Formula	Space group	Method	Highest magnetic moment on any atom [Bohr magnetons]	μ0M [T]	FM stabilisation energy against the most favourable competing order [meV per magnetic atom]	observed
BiFeO3	#199	r2SCAN+U	3.85	0.00	-8	BiFeO3 (perovskite, R3c): ordered moment 3.7 μB (for Fe, neutron diffraction); BiFeO3 (rhombohedral perovskite): saturation magnetisation 0.00616 T (weak ferromagnetism of antiferromagnet, polycrystalline film on glass)